DFT results

At the LDA level, wurtzite AlN with Ca on 8.33% of the cation sites and Hf on 8.33% of the cation sites ((0001) film at 0% biaxial strain, one quasi-random Al40Ca4Hf4N48 cell, lowest unconstrained path found for polarization reversal in 48 formula units) (remark: not checked against measurements) shows a switching barrier of 74.0 meV per formula unit.
According to r²SCAN on HSE06 geometries, S on C's site next to a vacancy of C in C in Fd-3m (charge -1, spin 1/2, about D3d symmetry, nucleus: S with 6 C at 1.97 Å, part of the defect and with the most spin) (remark: the isotropic part lacks core polarization) has an isotropic ³³S hyperfine coupling a of 1071 MHz and an axial ³³S hyperfine coupling b (A∥ = a + 2b) of -3.01 MHz.
According to TASK on r²SCAN+rVV10 geometries, a wurtzite Al₀.₆₇Sc₀.₃₃N(0001) thin-film capacitor with its top and bottom Mo(110) electrodes shorted together (8 cation planes thick, ordered alloy with zigzag chains of the rarer cation, bcc Mo strained to fit the film, abrupt single-domain model, with Al in place of all the outermost cations at its top interface, polarized away from the top interface) (remark: not checked against measurements) has a shift of the top interface's electron barrier from the stoichiometric interface's of -0.03 eV.
At the HSE06 on r²SCAN+rVV10 geometries level, a free-standing (101) film of 8 cation layers cut from polar orthorhombic (Pca21) ZrO2 (polar axis c, with 1 × (NH2⁻ added on the positive face and H⁺ added on the negative face) per 37 Å² cell) (remark: not checked against measurements; the bare film is only metastable) shows an energy change from the bare film (per pair of charges put on the faces, taking up NH3, negative if favorable) of -2.202 eV.
At the RPBE level, Mg_W at the (114)[11̄0] symmetric tilt grain boundary in C11b WSi₂ (0.82 nm² per solute atom) (remark: not checked against measurements) shows a Rice-Wang change in the work of separation per solute atom (negative if embrittling) (solute at its most stable site on either fracture surface) of -1.79 eV.
According to RPBE on r²SCAN geometries, In diffusion by exchange with a vacancy in Ta₂N (ditantalum nitride) in P3̄1m, trigonal (replacing tantalum, with a tantalum-site vacancy as its partner) (remark: not checked against measurements; activation energies built on it missed their lab check) has a migration barrier (within the (001) plane) of 3.78 eV, a upper bound on the migration barrier (in all three dimensions) of 4.25 eV and a top of the highest hop in which the guest moves (above the lowest guest-vacancy pair) of 0.87 eV.
According to DD-PBE0 on HSE06 geometries, Ga-site Mn neighboring a vacant Ga site in wurtzite gallium nitride (charge -3, spin 2, about Cs symmetry, nucleus: Ga with 4 N at 1.90 to 1.95 Å, 3.23 Å from the atom with the most spin) (remark: may be spin-contaminated) has a quadrupole coupling eQVzz/h of ⁶⁹Ga of -11.6 MHz and a net spin on the atom (in its Voronoi cell) of 0.010 electrons.
According to HSE06 ΔSCF on r²SCAN+rVV10 geometries, a Cl atom (bonded to Ta; Cl-Ta 2.26 Å; one of 2 alike) of intact adsorbed TaCl5 on amorphous Al₂O₃ with a surface fluorine density of 7.2 nm⁻² (adsorbate coverage of 0.90 per nm²) (remark: not checked against measurements; one small patch, and a learned potential made the glass; the surface is metastable, as it has a lower form; a bond of the surface opens) has a core-level Cl 2p3/2 binding-energy shift (relative to Cl bonded to Ta in gaseous TaCl5, a mean over 5 such atoms) of -0.34 eV.